{"compound": "tetragonal rubidium hexaiodotellurate(112) surface", "space_group": "P4/mnc, no. 128", "system": "terminated by half a plane of I over half a plane of I and I, from the bulk band edges", "method": "r²SCAN+rVV10", "valence band maximum below the vacuum level [eV]": 6.17}
{"compound": "Nb2Rh2GaSb", "space_group": "I-42d", "system": "(001) surface, ending in half a plane of Rh over Nb2GaSb, from the bulk band edges", "method": "HSE06 hybrid DFT", "valence band maximum below the vacuum level [eV]": 4.50}
{"compound": "ordered Hf0.75Zr0.25O2(001) surface", "space_group": "I-42m, no. 121", "system": "terminated by 2 O over HfZr, from the bulk band edges", "method": "HSE06 hybrid DFT", "valence band maximum below the vacuum level [eV]": 9.00}
{"compound": "C10H12Br4N2Pb(010) surface", "space_group": "C2/m, no. 12", "system": "terminated by 2 H over 2 C, C2H2, 2 C and N2H2Br2, from the bulk band edges", "method": "HSE06 hybrid DFT", "valence band maximum below the vacuum level [eV]": 4.23}
{"compound": "Sr2InIrO6", "space_group": "P21/c", "system": "(010) surface, ending in O over O and SrO, from the bulk band edges", "method": "r2SCAN meta-GGA", "valence band maximum below the vacuum level [eV]": 5.10}
{"compound": "MgBeTe2(102) surface", "space_group": "I-42d, no. 122", "system": "terminated by Te over Mg2Be2Te2, from the bulk band edges", "method": "HSE06 hybrid DFT", "valence band maximum below the vacuum level [eV]": 5.97}
{"compound": "titanium oxybromide(001) surface", "space_group": "Pmmn, no. 59", "system": "terminated by Br over Ti, from the bulk band edges", "method": "HSE06 hybrid DFT", "valence band maximum below the vacuum level [eV]": 6.35}
{"compound": "Rb2Pb4O7(001) surface", "space_group": "P-1, no. 2", "system": "terminated by 2 O over Pb2O, from the bulk band edges", "method": "HSE06 hybrid DFT", "valence band maximum below the vacuum level [eV]": 5.67}
{"compound": "V2Se3(20-1) surface", "space_group": "C2/m, no. 12", "system": "terminated by Se over Se and Se, from the bulk band edges", "method": "r²SCAN+rVV10", "valence band maximum below the vacuum level [eV]": 5.52}
{"compound": "AgCd2GaTe4(101) surface", "space_group": "I-42m, no. 121", "system": "terminated by half a plane of Ag over Te, from the bulk band edges", "method": "r²SCAN+rVV10", "valence band maximum below the vacuum level [eV]": 5.25}
{"compound": "anti-K2NiF4-type Ba4Sb2O(001) surface", "system": "terminated by Ba over Sb, from the bulk band edges", "method": "r²SCAN+rVV10", "valence band maximum below the vacuum level [eV]": 3.58}
{"compound": "ordered Cd0.5Zn0.5S(001) surface", "space_group": "P-4m2, no. 115", "system": "terminated by half a plane of Cd over S, from the bulk band edges", "method": "HSE06 hybrid DFT", "valence band maximum below the vacuum level [eV]": 5.92}
{"compound": "BaLa2PdO5(100) surface", "space_group": "P4/mbm, no. 127", "system": "terminated by La over 2 O, from the bulk band edges", "method": "HSE06 hybrid DFT", "valence band maximum below the vacuum level [eV]": 2.58}
{"compound": "ordered Mg0.5Hg0.5S(01-18) surface", "space_group": "R3m, no. 160", "system": "terminated by MgHgS2 over MgHgS2, from the bulk band edges", "method": "r2SCAN meta-GGA", "valence band maximum below the vacuum level [eV]": 6.07}
{"compound": "Ca4P2Te(110) surface", "space_group": "I-42d, no. 122", "system": "terminated by half a plane of Te over Ca, from the bulk band edges", "method": "HSE06 hybrid DFT", "valence band maximum below the vacuum level [eV]": 4.35}
{"compound": "CrThS3(001) surface", "space_group": "Pnma, no. 62", "system": "terminated by 2 S over S, from the bulk band edges", "method": "HSE06 hybrid DFT", "valence band maximum below the vacuum level [eV]": 5.10}
{"compound": "silver phosphate(10-1) surface", "space_group": "C2/c, no. 15", "system": "terminated by half a plane of Ag over O, from the bulk band edges", "method": "r2SCAN meta-GGA", "valence band maximum below the vacuum level [eV]": 5.14}
{"compound": "SrFeRuO6(11-22) surface", "space_group": "P312, no. 149", "system": "terminated by O over 2 O, from the bulk band edges", "method": "r²SCAN+U", "valence band maximum below the vacuum level [eV]": 6.04}
{"compound": "beta-lithium gallate(100) surface", "system": "terminated by LiGaO2 over LiGaO2, from the bulk band edges", "method": "r2SCAN meta-GGA", "valence band maximum below the vacuum level [eV]": 7.07}
{"compound": "Na2LiAlF6(10-1) surface", "space_group": "P21/c, no. 14", "system": "terminated by F over F, from the bulk band edges", "method": "r2SCAN meta-GGA", "valence band maximum below the vacuum level [eV]": 9.33}
{"compound": "Na2UF6(10-10) surface", "space_group": "P-3, no. 147", "system": "terminated by half a plane of Na over 2 F, from the bulk band edges", "method": "HSE06 hybrid DFT", "valence band maximum below the vacuum level [eV]": 5.95}
{"compound": "Ag2SnTeS2", "space_group": "Imm2", "system": "(010) surface, ending in Ag over S, from the bulk band edges", "method": "HSE06 hybrid DFT", "valence band maximum below the vacuum level [eV]": 5.68}
{"compound": "Cu4ZnFeGe2S8(102) surface", "space_group": "Amm2, no. 38", "system": "terminated by Cu2S2 over FeGeS2, from the bulk band edges", "method": "r2SCAN meta-GGA", "valence band maximum below the vacuum level [eV]": 5.30}
{"compound": "lead sesquioxide(01-18) surface", "space_group": "R-3, no. 148", "system": "terminated by Pb over half a plane of O, half a plane of O, Pb, half a plane of O, Pb, half a plane of O, Pb, 2 O and Pb, from the bulk band edges", "method": "HSE06 hybrid DFT", "valence band maximum below the vacuum level [eV]": 6.14}